Computed values

compound, symmetry, theory, logarithmic mean energy of the phonons that couple in r2SCAN [meV], London penetration depth without defects in r2SCAN [nm], coherence length without defects in r2SCAN [nm], spread of the superconducting gap over the Fermi surface in r2SCAN [%], product of λ and the phonons' mean square energy in r2SCAN [meV²]
SrIr4B4, P42/n, r²SCAN, 19.0, 86, 63, 38, 671